Crystal & System & Functional & Enthalpy of formation [eV per atom] \\
\hline
TiSnS$_{2}$TeSe & sheet & PBE & -0.66 \\